crystal  space group  method  remark  E<sub>mix</sub> (ref. Hg<sub>2</sub>Tl<sub>4</sub>SeO and Hg<sub>2</sub>Tl<sub>4</sub>TeO, both P2/m) [meV/atom]
Hg4Tl8TeSeO2  C2/m  r²SCAN  doubtful: it relaxed to a cell whose proportions differ from the given one's by over 8%  4.937